DFT results

| crystal | space group | theory | result |
|---|---|---|---|
| Ba2ZnN | Pnma | r2SCAN+rVV10 | DOS at E_F 0.47 per eV per atom |
| K2AuPuO6 | I4/mmm | r2SCAN shifted to the HSE06 gap | calculated absorption threshold measured from the band-gap energy 0.04 eV; direct-transition absorption onset at α = 10 × 10⁴ cm⁻¹ 2.30 eV; direct contribution to the absorption coefficient at 589 nm 1.8 per μm; theoretical maximum power conversion efficiency of a 0.5 μm thick solar cell from direct absorption 22.3 % |
| Ba3CaRh2O9 | P-3m1 | DFT-r2SCAN | net magnetization 0.22 T; spin polarization P at the Fermi energy -100 % |
| ScPSe3S | P-1 | r2SCAN+rVV10 | Pugh's ratio B/G 1.50; speed of longitudinal sound waves 3.22 km s⁻¹; transverse speed of sound 1.91 km s⁻¹; Debye-averaged speed of sound 2.12 km s⁻¹; θ_Debye 216 K; minimum lattice thermal conductivity 0.46 W/(m K) |